Ta2AlC MAX phase [P6_3/mmc, No. 194] was studied in DFT (r2SCAN) (remark: not checked against measurements), where its a-axis Drude plasma energy squared equals 34.6 eV² and its square of the intraband plasma energy along the c axis equals 6.44 eV².
Within rev-vdW-DF2, Al/GaN(10-10) (single adatom, bare surface) (remark: the same calculation in r2SCAN+rVV10 missed its lab check on barriers) is found to have an E_a for hopping along the fast-diffusion direction of 0.352 eV and an activation energy for surface diffusion by hopping, second-lowest-barrier direction of 1.471 eV.
the aqueous cleavage of the Si-N bond of Si(SiH3)(NH2)2-NHSiH3 (a cluster model of silicon-rich nitride) by F⁻ (3 additional explicit water molecules, 1 M etchant, associative mechanism) was studied in r²SCAN-D4/SMD//B3LYP-D4 (remark: this method missed its lab check; in ωB97M-V/SMD it lies below a neighboring minimum, so is no barrier from that side), where its Gibbs free energy change from the isolated reactants to the second transition state (hydrogen transfer) at 25 °C equals 50.6 kJ mol⁻¹.
Within DFT-LDA, La-doped wurtzite GaN with La on 8.33% of cation sites ((0001) film, -2% epitaxial strain, one Ga44La4N48 SQS supercell) (remark: not checked against measurements) is found to have a low-frequency dielectric constant for E ⊥ c, clamped cell of 10.98 and a low-frequency dielectric constant for E ∥ c, clamped cell of 12.46.
Zn on Sn's site next to interstitial H in rutile SnO2 [P42/mnm] (charge -1, atom: O with 2 Sn at 2.00 to 2.01 Å and 1 Zn at 2.14 Å, 2.1 Å from the defect) was studied in PBEsol ΔSCF on r²SCAN geometries (remark: such values missed their lab check), where its O 1s XPS chemical shift relative to the defect-free host equals -1.13 eV.
NbH4⁻(g) → NbH3(g) + H⁻(g) was studied in ωB97M-V//ωB97X-D3(BJ) (remark: not checked against measurements; a structure keeps a stray imaginary mode), where its E_diss at 0 K equals 3.71 eV.
Within RPBE, a single Rh adatom on bare C54-TiSi2(001) (surface reaction allowed) (remark: the same calculation in r2SCAN+rVV10 missed its lab check; may include a change of the surface itself; it reacts with the surface, and a lower structure may well be missing; the thin slab distorts; the surface is metastable, as it has a lower form) is found to have an E_b = E_slab + E_atom − E_slab+atom of 6.11 eV.
gaseous TiS⁻ (anion of: titanium monosulfide) was studied in ωB97M-V//ωB97X-D3(BJ) (remark: spin-contaminated), where its spin multiplicity of the lowest electronic state equals 2.
a C dangling bond (backed by three Si, a C adatom over a second-layer C) near the interface of nitrided SiO2 on the polar faces of 4H-SiC (0.5 Å into the amorphous SiO2 from interface 1, the Si face, (0001), of 4H-SiC against nitrided SiO2, total charge +1, reaction: C-H + H in a bond of the channel → bare C + H2) was studied in DFT (r2SCAN) (remark: one path at one site in one model; the bonds that change differ from those named; an end point may not be fully relaxed; more than one step, with one saddle converged; the same calculation in HSE06 missed its lab check), where its E_TS − E_IS equals 1.23 eV.
Within transition-state theory on rev-vdW-DF2//r²SCAN+rVV10, the reaction O-H* + Ru(acac)3 → O-Ru(acac)2* + Hacac (Ru(acac)3 = tris(acetylacetonato)ruthenium) on amorphous Ta2O5 with 4.7 OH/nm² (1.27 nm² slab cell, gas phase at 10 Pa) (remark: not checked against measurements; one patch of a glass that a learned potential made; the slab has a lower form) is found to have an activation energy from the local Arrhenius slope for gaseous product desorption at 250 °C of 1.44 eV and a decadic logarithm of the rate constant for release of the gaseous product from the surface in s⁻¹ at 250 °C of 4.5.
Within PBE0-D3(BJ)//ωB97X-D3(BJ), dissociative electron attachment to gas-phase Ga(GeH3)Cl2 yielding Cl⁻ and Ga(GeH3)Cl (remark: not checked against measurements) is found to have a 0 K thermochemical limit for the reaction of 0.67 eV.
Within transition-state theory on r²SCAN+rVV10, bis(ethylcyclopentadienyl)ruthenium adsorbed on a full inhibitor layer of (dimethylamino)trimethylsilane (bound by SiMe3(NMe2) → SiC5H14N* + ½ H2; 2.0 per nm²), less one molecule per cell, on bare Co(0001) (1.47 nm² cell) (remark: not checked against measurements; with estimated vibrations) is found to have an activation energy for molecular desorption from the Arrhenius equation at 250 °C of 1.17 eV, a log10 of the prefactor of molecular desorption in s⁻¹ at 250 °C of 18.2, a log10 of the first-order rate constant for molecular desorption in s⁻¹ at 150 °C of 4.3, a log10 of the first-order rate constant for molecular desorption in s⁻¹ at 250 °C of 7.0 and a log10 of the first-order rate constant for molecular desorption in s⁻¹ at 350 °C of 8.8.
molybdenum (Mo) [Im-3m, No. 229] (tensile loading in the [110] direction, uniaxial stress state) was studied in DFT (PBEsol) (remark: the same calculation in r2SCAN missed its lab check; in r2SCAN an instability sets in before the peak), where its tensile σ_ideal (first true-stress peak) equals 44.9 GPa.
Within transition-state theory on r²SCAN-D4//PBE0-D3(BJ), the gas-phase reaction SiMe3(OEt) + NH3 → SiMe2(NH2)(OEt) + CH4 (remark: not checked against measurements; the barrier from the reactants' complex may be much higher) is found to have a log10 of the pseudo-first-order rate constant in s⁻¹ at 100 Pa of co-reactant and 200 °C of -18.3, a log10 of the pseudo-first-order rate constant in s⁻¹ at 100 Pa of co-reactant and 300 °C of -14.7 and a log10 of the pseudo-first-order rate constant in s⁻¹ at 100 Pa of co-reactant and 400 °C of -12.1.
the aqueous ligand substitution [WO2F(OH)(H2O)2] + HF → [WO2F2(H2O)2] + H2O was studied in PBE0-D3(BJ)/SMD//B3LYP-D4 with no outer waters (remark: not checked against measurements, and ωB97M-V/SMD's mean absolute error on binding constants is 8.1 log units), where its log_10 K (25 °C) equals 4.9.
the gas-phase dissociation MoHF3 → MoF3 + H was studied in PBE0-D3(BJ)//ωB97X-D3(BJ) (remark: not checked against measurements), where its bond dissociation energy at 0 K equals 2.36 eV.
Within LAK on r²SCAN geometries, an In atom (bonded to 5 O; 3.87 Å from the defect) at an O vacancy holding one H (charge -1; as H on metal; the missing O was bonded to 2 In and 2 Zn; nearest metals Zn at 1.8 Å, In at 2.0 Å, In at 2.3 Å, Zn at 2.4 Å and Zn at 3.3 Å) in amorphous In-Zn oxide (In:Zn = 1:3) (remark: such values missed their lab check, which had only other elements; a learned potential made the glass; it may ionize in a larger cell; metals trap two of the electrons, and in HSE06 such forms are almost never as stable as charge +1) is found to have a QCC C_Q for In-115 of 83 MHz.
the initially clean (100) surface of TiN after 8.4 N per nm² have each been replaced by 2 O (simulation cell with a 0.71 nm² cross-section parallel to the surface) was studied in r²SCAN+rVV10 (remark: a rebuilt layer, which a real surface needn't reach), where its q_O from Bader charge analysis, averaged over added O with 3 Ti in the first coordination shell equals -1.25 e and its mean O-Ti bond distance for added O coordinated to 3 Ti equals 1.979 Å.
Within DFT (r2SCAN), an O atom (neighbours Zn at 2.01 Å (which has 4 O), Zn at 2.03 Å (5 O), In at 2.05 Å (4 O), In at 2.25 Å (4 O); 2.44 Å from the defect) at an O vacancy (charge 0; the missing O was bonded to 4 In; nearest metals In at 1.7 Å, In at 1.8 Å, In at 2.5 Å, Zn at 2.9 Å and In at 2.9 Å) in a-In-Zn-O (cation ratio In:Zn = 1:2) (remark: such values missed their lab check; a learned potential made the glass; includes a lasting rearrangement of the glass) is found to have a ¹⁷O quadrupole coupling C_Q (eQV_zz/h) of 3.54 MHz and an EFG tensor asymmetry of 0.27.
a Si dangling bond (backed by three N) near the interface of Si3N4 on the polar faces of Al0.25Ga0.75N (5.1 Å into the amorphous Si3N4 from interface 2, the N face, (000-1), of Al0.25Ga0.75N against Si3N4) was studied in DFT (r2SCAN) (remark: one site in one model; the same calculation in HSE06 missed its lab check), where its (+1/0) charge transition level above the VBM of Al0.25Ga0.75N equals 1.22 eV.
Within PBE0-D3(BJ)//ωB97X-D3(BJ), the gas-phase ion-pair formation e⁻ + Ti(SiCl3)Cl3 → TiCl3⁻ + SiCl3⁺ + e⁻ (remark: not checked against measurements) is found to have a 0 K thermochemical limit for the reaction of 7.60 eV.
Within RPBE at r²SCAN's lattice, the N_i defect in monoclinic hafnium oxide (charge state +2, C1 symmetry) is found to have an average N–O bond length over 2 bonds to the defect N of 1.382 Å.
the Σ25 (430)[001] symmetric tilt grain boundary in diamond-cubic C was studied in DFT (r2SCAN) (remark: not checked against measurements), where its work of separation equals 7.68 J/m^2.
A (221)-oriented surface of cobalt disilicide (CoSi2) (structure: fluorite (C1), reconstruction: none, vicinal to: (111), terrace termination: full Si-Co-Si layer, edge termination: second lowest in PBEsol energy at mid-range μ, least coordinated atom: Si (CN 4), Si surplus over bulk and terraces: 1 per period) was studied in RPBE on rescaled PBEsol geometries (remark: not checked against measurements), where its work function Φ equals 4.99 eV.
Within CCSD(T)//ωB97X-D3(BJ), the gas-phase abstraction ScCl3 + SiH3 → ScCl2 + SiH3Cl (remark: the same calculation in ωB97M-V missed its lab check on transition metals' reaction enthalpies) is found to have a reaction enthalpy ΔH_r (298 K) of 63.8 kJ mol⁻¹.
a near-interfacial O vacancy in the Al2O3/In0.5Ga0.5As(001) heterostructure (As-terminated substrate) (1.0 Å into the amorphous Al2O3 from interface 1, the upper As-terminated (001) face of In0.5Ga0.5As against Al2O3) was studied in DFT (r2SCAN) (remark: one site in one model; shallow levels aren't counted; includes a wider rearrangement of the stack), where its stable charge state for E_F from E_V to E_C in In0.5Ga0.5As equals 0.00 e.
Within r²SCAN ΔSCF on r²SCAN+rVV10 geometries, a surface Si atom (bonded to 3 Si, and to C of the adsorbate; 0.3 Å below the adsorbate-free surface's top heavy atom; one of 2 alike) beside reacted Pt(MeCp)Me3 (split into C8H13Pt (on Si) and CH3 (on Si)) on bare Si(100), with buckled dimers (p(2×2)) (coverage 0.85 per nm²) (remark: its lab check passed, but had no case like this; other products may be lower) is found to have a binding energy E_b of the silicon 2p3/2 level with respect to the vacuum level of the surface without adsorbates (calibrated to one measured line) of 104.47 eV, a Si 2p3/2 chemical shift referenced to the substrate's own Si 2p3/2 line of 0.23 eV, a Si 2p3/2 initial-state shift vs. the substrate line of 0.06 eV and a final-state contribution to the Si 2p3/2 core-level shift relative to the substrate peak of 0.17 eV.
Within r²SCAN+rVV10//rev-vdW-DF2, the reaction AlCpI2* → AlCpI* + I* on Al-terminated θ-CuAl2(001) (remark: the same calculation in rev-vdW-DF2 missed its lab check) is found to have an apparent activation barrier, referenced to the gas-phase reactant of -1.86 eV.
Within r²SCAN+rVV10, the removal of one surface atom as AlH3(g) on NiAl(110) + 17.3 H/nm² (adsorbed on the bare surface) (simulation cell with a 0.92 nm² cross-section parallel to the surface) (remark: not checked against measurements; an upper bound) is found to have an energy cost of removal at the easiest site found, with any ligands abstracted from the surface of 3.78 eV.
an O vacancy near the interface of amorphous Al2O3 on amorphous InGa3Zn2O8 (5.0 Å into the amorphous InGa3Zn2O8 from interface 2, at a site bonded to 2 Ga + 2 Zn) was studied in hybrid DFT (HSE06) (remark: one site in one model; a metastable level; the glass itself may hold the carrier; this method missed its lab check), where its thermodynamic transition level ε(+1/0) relative to the valence band maximum of amorphous InGa3Zn2O8 equals 2.45 eV, its energy from the +1/0 transition level up to the amorphous InGa3Zn2O8 CBM equals 0.42 eV, its thermodynamic transition level ε(+1/0) relative to the valence band maximum of amorphous Al2O3 equals 2.04 eV and its energy from the +1/0 transition level up to the amorphous Al2O3 CBM equals 3.40 eV.
Within DFT (r2SCAN), tungsten diffusing interstitially in HZO (HfZrO4) [Pc, No. 7] (an ordered alloy, path: the lowest for long-range travel along one line, charge +2) (remark: a rival form or path lies close; a doubtful electronic state; not checked against measurements) is found to have an E_m(ΔV/V_0 = -1.5%, hydrostatic strain) of 2.932 eV, an E_m(ΔV/V_0 = +1.5%, hydrostatic strain) of 3.077 eV, a migration energy at -2% biaxial strain in the (001) plane of 2.553 eV, a migration energy at +2% biaxial strain in the (001) plane of 3.364 eV, a migration energy at -1% strain under uniaxial stress along [100] of 3.008 eV and a migration energy at +1% strain under uniaxial stress along [100] of 3.021 eV.
Within r²SCAN+rVV10, the Ru_Al defect in In3AlAs4 (indium aluminum arsenide) [P-43m, No. 215] (chemically ordered alloy) (remark: the spin is unsure) is found to have a no. of unpaired e⁻ (charge +1) of 0.0, a no. of unpaired e⁻ (charge 0) of 1 and a Ru site-projected magnetic moment inside the PAW augmentation sphere, defect charge 0 of 0.54 Bohr magnetons.